Simulation summary

With r²SCAN+rVV10, we obtain for ZnEt2 adsorbed on amorphous Al2O3 with 7.2 F per nm² (molecular adsorption, coverage 0.45 nm⁻²) (remark: one small patch, and a learned potential made the glass; the surface is metastable, as it has a lower form; at best metastable, as a reacted form is lower in r2SCAN+rVV10; a bond of the surface opens) an adsorbate net charge from Bader analysis of 0.07 e and a vacuum energy level shift on adsorption of -0.29 eV. Calculations on the gas-phase DI channel e⁻ + TiCl2(NH3) → 2e⁻ + TiCl(NH3)⁺ + Cl with PBE0-D3(BJ)//ωB97X-D3(BJ) (remark: not checked against measurements) yield a thermodynamic threshold energy at 0 K of 10.99 eV.